Simulation summary

1. amorphous oxide with a metal composition of In:Ga:Zn = 2:1:3, Zn atom (neighbours O at 1.94, 1.96, 2.01 and 2.10 Å; nearest metal Zn at 2.90 Å; 2.44 Å from the defect) at interstitial H (charge +1; as a hydroxyl; nearest metals Zn at 2.4 Å, Zn at 2.4 Å, In at 2.5 Å, In at 2.6 Å and In at 2.7 Å): HSE06 on r²SCAN geometries (remark: such values missed their lab check; a learned potential made the glass) quadrupole coupling C_Q of ⁶⁷Zn 30.4 MHz, field-gradient asymmetry η 0.59
2. surface reaction AlHF2_ads → AlF2_ads + H_ads on single-crystal Pt(111): harmonic transition-state theory on rev-vdW-DF2 (remark: this method missed its lab check on barriers; the saddle is mainly another motion than the bond's breaking) log10 of the forward rate constant in s⁻¹ (200 °C) 12.6, log10 of the forward rate constant in s⁻¹ (300 °C) 12.6, log10 of the forward rate constant in s⁻¹ (400 °C) 12.7, log10 of the backward rate constant in s⁻¹ (300 °C, per site at unit coverages) -1.9, log10 of the reaction probability per collision from the gas (300 °C) 0.0
3. fluorinated monoclinic HfO2(-111), with 18.3 F per nm², surface Hf atom (bonded to 4 F and 4 O; 2.2 Å below the adsorbate-free surface's top heavy atom) beside intact adsorbed PH3, coverage 0.76 per nm²: r²SCAN ΔSCF on r²SCAN+rVV10 geometries (remark: its lab check passed, but had no case like this; the surface is metastable, as it has a lower form; a bond of the surface opens; less sure for a transition metal in a compound) core-level Hf 4f7/2 binding-energy shift (relative to the substrate's own line) 1.01 eV, initial-state part of the Hf 4f7/2 shift (relative to the substrate's own line) 0.70 eV, final-state (screening) part of the Hf 4f7/2 shift (relative to the substrate's own line) 0.31 eV
4. fluorinated α-Al2O3(0001) with 15.3×10¹⁴ F/cm², ligand transfer F* + SiCl4 → Cl* + SiFCl3, which hands Cl to a top Al atom (originally bonded to 3 O and 3 F; already with 2 Cl in place of as many F), 1.37 nm² cell: transition-state theory on r²SCAN+rVV10 (remark: this method missed its lab check on barriers; a higher saddle may lie on the way; a lower path may exist; a surface atom is also pulled from its site) log10 of the rate of crossing the barrier in s⁻¹ (from the gas at 1 Torr, per free site, 150 °C) -26.6, log10 of the rate of crossing the barrier in s⁻¹ (from the gas at 1 Torr, per free site, 250 °C) -20.9, log10 of the rate of crossing the barrier in s⁻¹ (from the gas at 1 Torr, per free site, 350 °C) -17.0, log10 of the rate constant of crossing the barrier in s⁻¹ (from the adsorbed state, 150 °C) -19.2, log10 of the rate constant of crossing the barrier in s⁻¹ (from the adsorbed state, 250 °C) -12.9, log10 of the rate constant of crossing the barrier in s⁻¹ (from the adsorbed state, 350 °C) -8.6
5. 4H-silicon carbide (P6_3mc), complex of Ge at the Si position and F at the C position, 4H polytype, charge -1, C1 symmetry: HSE06 at r²SCAN's lattice bond length F-Si (at the defect) 1.629 Å
6. reaction CoCp(CO)2* → CoCp(CO)* + CO* on Co/Si-terminated CoSi(100) precovered with 5.1 CH3 per nm², 1.56 nm² cell: harmonic transition-state theory on r²SCAN+rVV10//rev-vdW-DF2 (remark: the same calculation in rev-vdW-DF2 missed its lab check on clean surfaces' barriers; the slab's lower magnetic state isn't used; may be too fast, as any rise to the separated fragments isn't counted) log10 of the forward rate constant in s⁻¹ (200 °C) 3.0, log10 of the forward rate constant in s⁻¹ (300 °C) 4.8, log10 of the forward rate constant in s⁻¹ (400 °C) 6.1, log10 of the reaction probability per collision from the gas (300 °C, if the layer doesn't block it) 0.0
7. Ge(100)-(2×1), with one OH and one H on each dimer, and every OH on the same side of the row, band of the twist of CH2 bonded to C and N (mixed with the wag of CH2 bonded to C and N; the higher in wavenumber of 2 such; one mode per cell) at the reacting site after the step O-H* + Hf(NEtMe)4 → O-Hf(NEtMe)3* + HNEtMe, 1.3 nm² cell: r²SCAN+rVV10 (remark: not checked against measurements; the product may have lower forms) infrared intensity (per cell, field normal to the surface) 7.4 km/mol
8. amorphous In-Ga oxide (In:Ga = 3:1), In atom (bonded to 5 O; to 7 O without the defect; 2.69 Å from the defect) at an O vacancy (charge +2; the missing O was bonded to 4 In; nearest metals In at 2.2 Å, In at 2.4 Å, In at 2.7 Å, In at 2.7 Å and In at 3.3 Å): HSE06 on r²SCAN geometries (remark: such values missed their lab check, which had only other elements; a learned potential made the glass; includes a lasting rearrangement of the glass) quadrupole coupling C_Q of ¹¹⁵In 161 MHz
9. monoclinic zirconia (P2_1/c), N in an interstitial position, net spin 1 μB at charge -2 and 0 μB at charge -3: r2SCAN meta-GGA (remark: one charge is never the lowest (negative U); this method missed its lab check) transition level above valence band (-2/-3) 2.20 eV, transition level below conduction band (-2/-3) 1.96 eV
10. rutile tin dioxide, Al at the Sn position, net spin 2 μB at charge +1 and 1 μB at charge 0: DD-r²SCAN (remark: such values missed their lab check) vertical emission energy if radiative (electron capture at charge +1) 1.69 eV, vertical photoionization energy (hole release from charge +1) 2.30 eV
11. amorphous InGaZnO4 with 6.9 OH/nm², band of the bend of OH bonded to In and Zn (the lower in wavenumber of 2 such; one mode per cell) at the reacting site after the step O-H* + O-AlMe2* → (O)2AlMe* + CH4 (earlier: AlMe3 monomer binds at O-H and loses Me as CH4), 1.2 nm² cell: r²SCAN+rVV10 (remark: one small patch, and a learned potential made the glass; noisy force constants; the product may have lower forms; less sure, as it couples to atoms that were held) share of the named motion in the band 71 %
12. bixbyite In2O3 (Ia-3), interstitial H next to interstitial O, net spin 1 μB at charge +2 and 0 μB at charge +1, in a metastable form at charge +2: HSE06 + one-dimensional multiphonon theory (remark: the pair isn't bound at some charges; the host also self-traps holes; from an extrapolated curve; the repulsion is overstated; such values missed their lab check badly, and real capture can be far faster) direct multiphonon capture cross-section at 300 K (hole capture at charge +1) 1.2e-24 cm², direct multiphonon capture cross-section at 450 K (hole capture at charge +1) 8.8e-23 cm², direct multiphonon capture coefficient at 300 K (hole capture at charge +1) 6.4e-18 cm³/s
13. CH3O on Rh(211) in the presence of preadsorbed acac (1.7 ligands/nm²), 1.78 nm² cell, acac: acetylacetonate: RPBE//rev-vdW-DF2 (remark: the same calculation in rev-vdW-DF2 missed its lab check on clean surfaces; the clean surface's cell may differ in width) change in adsorption energy from the clean surface (positive if weaker) 0.10 eV
14. gaseous AlClBr2, name: dibromochloroaluminium: binary-encounter-Bethe (BEB) theory on G0W0 levels//ωB97X-D3(BJ) (remark: not checked against measurements) electron energy at the peak of the ionization cross section 62 eV
15. clean AlN(000-1)-2×2 with Al adatoms, reaction PH3(g) → PH2* + H* (dissociative adsorption; PH2 goes to the Al adatom and H to the N rest atom) at an adatom and the nearest rest atom (bare Al and bare N), 1.00 nm² cell: r²SCAN+rVV10 length of the new P-Al bond in the product 2.33 Å, length of the new H-N bond in the product 1.02 Å
16. MoO2Br2* + SiCl3* -> MoO2Br* + SiBrCl3* on Si-terminated Mo5Si3 (110): harmonic transition-state theory on optB88-vdW//rev-vdW-DF2 (remark: the same calculation in rev-vdW-DF2 missed its lab check on barriers; only an estimate, as no saddle converged) log10 of the forward rate constant in s⁻¹ (200 °C, per site at unit coverages) -0.7, log10 of the forward rate constant in s⁻¹ (300 °C, per site at unit coverages) 1.8, log10 of the forward rate constant in s⁻¹ (400 °C, per site at unit coverages) 3.6, log10 of the backward rate constant in s⁻¹ (300 °C, per site at unit coverages) 9.0
17. amorphous GaZnO_x (Ga/Zn = 2/1), O atom (bonded to 1 Ga and 2 Zn; 3.58 Å from the defect) at interstitial H (charge +1; as a hydroxyl; nearest metals Ga at 2.4 Å, Zn at 2.5 Å, Ga at 2.6 Å, Ga at 3.0 Å and Ga at 3.1 Å): r2SCAN meta-GGA (remark: such values missed their lab check; a learned potential made the glass; the sign means little, as η is near 1) quadrupole coupling C_Q of ¹⁷O 4.60 MHz, field-gradient asymmetry η 0.93
18. Sb(H3SiO4)(OH)5⁻ (aq), octahedral, singlet, ligand bound by 1 O, protonated at O ×3; ligand, in any protonation state: silicate: ωB97M-V/SMD//B3LYP-D4 with 12 explicit outer waters total intrinsic atomic orbital charge on the outer waters -0.15 e
19. wurtzite ZnO (P63mc), interstitial N, charge 0, spin 1/2, about Cs symmetry, nucleus: Zn with 4 O at 1.93 to 1.97 Å, 2.69 Å from the atom with the most spin, mean of 2 alike: r²SCAN on HSE06 geometries (remark: the isotropic part lacks core polarization) isotropic ⁶⁷Zn hyperfine coupling a 13.8 MHz, axial ⁶⁷Zn hyperfine coupling b (A∥ = a + 2b) 2.41 MHz
20. *CH3CH(CH3)C(CH3)CH3 → *CH3C(CH3)C(CH3)CH3 + *H on the Al/Ru-terminated RuAl(110) facet: rev-vdW-DF2 C-H distance in the transition state (breaking bond) 1.43 Å, magnitude of the transition state's imaginary frequency (rigid slab) 475 cm-1, net Bader charge on the adsorbate in the transition state -0.26 e
21. interstitial-type O defect near the boundary of non-crystalline ZrO2 on non-crystalline Al2O3, 4.3 Å into the amorphous ZrO2 from interface 1, bonded to 1 O + 2 Zr at charge +2, bonded to 3 Zr at charge -2, Fermi level at the VBM of amorphous ZrO2, against O2 molecules: HISS (remark: one site in one model; includes a wider rearrangement of the stack; the defect moves or rebonds away from this site; its depth differs with its charge; not checked against measurements) formation energy (charge +2) -2.62 eV
22. gas-phase ion-pair formation e⁻ + CoCp(PMe3) → CoCp⁻ + PMe3⁺ + e⁻: B2GP-PLYP-D3(BJ)//ωB97X-D3(BJ) (remark: not checked against measurements; a structure keeps a stray imaginary mode) thermochemical threshold energy at 0 K 9.05 eV
23. amorphous GaZnO_x (Ga/Zn = 1/2), Ga atom (with a share of the trapped electrons; neighbours O at 1.89, 1.93 and 1.94 Å; nearest metal Zn at 2.47 Å; 1.49 Å from the defect) at an O vacancy (charge 0; the missing O was bonded to 1 Ga and 2 Zn; nearest metals Ga at 1.5 Å, Zn at 1.5 Å, Zn at 2.1 Å, Ga at 3.2 Å and Zn at 3.4 Å): HSE06 on r²SCAN geometries (remark: such values missed their lab check; a learned potential made the glass; the sign means little, as η is near 1) quadrupole coupling C_Q of ⁷¹Ga 18.1 MHz, field-gradient asymmetry η 0.93
24. indium phosphide (InP), complex of the P vacancy and N at the P position, charge 0, spin 1/2, about C1 symmetry, nucleus: P with 4 In at 2.54 to 2.63 Å, 6.3 Å from the atom with the most spin: HSE06 hybrid DFT (remark: this charge is never the stable one; the isotropic part lacks core polarization) isotropic ³¹P hyperfine coupling a 59.9 MHz, axial ³¹P hyperfine coupling b (A∥ = a + 2b) 2.53 MHz